First-principles data

We ran r²SCAN on the S_O–Ba_Hf pair in monoclinic hafnium oxide (defect charge 0, O site with CN = 3, host d(O–Hf) = 2.04–2.14 Å) (remark: such values missed their lab check) and found that its initial-state chemical shift of the oxygen 1s binding energy, referenced to the perfect lattice, for the atom with the higher value of 2 distinct kinds lying 3.2 Å from the centre of the defect is 0.24 eV, its O 1s EB(defective) − EB(pristine) in the initial-state picture for an atom 3.4 Å from the defect centre is -0.17 eV, its O 1s EB(defective) − EB(pristine) in the initial-state picture for an atom 3.5 Å from the defect centre is 0.47 eV, its O 1s EB(defective) − EB(pristine) in the initial-state picture for an atom 3.7 Å from the defect centre is -0.35 eV, its O 1s EB(defective) − EB(pristine) in the initial-state picture for an atom 3.9 Å from the defect centre is -0.33 eV and its O 1s EB(defective) − EB(pristine) in the initial-state picture for an atom 4.3 Å from the defect centre is 0.42 eV. We ran r²SCAN on the Zr_Al–Hf_Al pair in alpha-alumina (R-3c, no. 167) (q = -2) (remark: such values missed their lab check) and found that its initial-state O 1s BE shift vs. the perfect crystal (avg. of 2 atoms, 1.7 Å from defect center) is -1.64 eV, its O 1s EB(defective) − EB(pristine) in the initial-state picture for an atom 2.5 Å from the defect centre is -0.93 eV, its O 1s EB(defective) − EB(pristine) in the initial-state picture for an atom 2.6 Å from the defect centre is -1.43 eV, its initial-state O 1s core-level binding-energy shift relative to the perfect crystal (single atom 2.7 Å from the defect center, lower value of the 2 inequivalent sites at that distance) is -1.15 eV, its initial-state chemical shift of the oxygen 1s binding energy, referenced to the perfect lattice, for the atom with the higher value of 2 distinct kinds lying 2.7 Å from the centre of the defect is -1.02 eV and its initial-state O 1s BE shift vs. the perfect crystal (avg. of 2 atoms, 3.1 Å from defect center) is -1.15 eV. We ran r²SCAN on the V_Y–Al_Y pair in cubic yttrium oxide (Q = -3 e, one Y site with CN = 6, d(Y–O) = 2.28 Å, the other with CN = 6, d(Y–O) = 2.25–2.33 Å) (remark: such values missed their lab check) and found that its initial-state O 1s core-level binding-energy shift relative to the perfect crystal (single atom 1.6 Å from the defect center, lower value of the 2 inequivalent sites at that distance) is -1.21 eV, its initial-state chemical shift of the oxygen 1s binding energy, referenced to the perfect lattice, for the atom with the higher value of 2 distinct kinds lying 1.6 Å from the centre of the defect is -1.15 eV, its O 1s EB(defective) − EB(pristine) in the initial-state picture for an atom 2.9 Å from the defect centre is -0.61 eV, its O 1s EB(defective) − EB(pristine) in the initial-state picture for an atom 3.0 Å from the defect centre is -1.33 eV, its O 1s EB(defective) − EB(pristine) in the initial-state picture for an atom 3.2 Å from the defect centre is -1.46 eV and its O 1s EB(defective) − EB(pristine) in the initial-state picture for an atom 3.4 Å from the defect centre is -1.23 eV.